Computed values

| Crystal | Symmetry | Case | Functional | Remark | DOS near EF (about ±0.4 eV) [states/eV per atom] |
|---|---|---|---|---|---|
| monoclinic Cu2GeS3 | Cm | Pd atom occupying a Ge lattice site, 1-in-5 replacement | DFT (PBEsol) | doubtful: it relaxed to a cell whose proportions differ from the given one's by over 8% | 0.296 |
| Y6ZnTe3S2 | C2/m | - | r²SCAN+rVV10+SOC | - | 0.393 |
| hexagonal CoLaNi | P-6m2 | Au atom occupying a Co lattice site, 1-in-8 replacement | DFT (PBEsol) | - | 1.020 |
| Sc4IrAg3 | R-3m | neutral Sc vacancy (next to 5 Ag, 3 Ir and 6 Sc), 32-atom cell | DFT (r2SCAN) | - | 0.676 |